cubic RuZrTe (F-43m, no. 216) by r2SCAN+rVV10 => bulk elastic modulus 156 GPa
tetragonal BiPt5Pd4 (I4/mmm, no. 139) by r2SCAN+rVV10 => bulk elastic modulus 206 GPa
rhombohedral CrNa3Ge12Te16 (R3m, no. 160) by DFT (r2SCAN) => bulk elastic modulus 27 GPa
tetragonal MgCsP (P4/nmm, no. 129) by DFT (r2SCAN) => bulk elastic modulus 22 GPa
Bi3O4Cl (I23) by DFT (r2SCAN) => bulk elastic modulus 43 GPa
triclinic NiFe3Zr2 (P1, no. 1) by DFT (r2SCAN) => bulk elastic modulus 141 GPa
rhombohedral PtNiO2 (R-3m, no. 166) by DFT (r2SCAN) => bulk elastic modulus 225 GPa
orthorhombic BiAl2La8Ba2O3Te (Cmmm, no. 65) by r2SCAN+rVV10 => bulk elastic modulus 58 GPa
RbHfON (P4/nmm) by r2SCAN+rVV10 => bulk elastic modulus 80 GPa
orthorhombic Ru2LaSiC (Cmcm, no. 63) by DFT (r2SCAN) => bulk elastic modulus 176 GPa
monoclinic KSi3P2 (C2/m, no. 12) by r2SCAN+rVV10 => bulk elastic modulus 56 GPa
orthorhombic IrRuMgLiSi2 (P222_1, no. 17) by DFT (r2SCAN) => bulk elastic modulus 98 GPa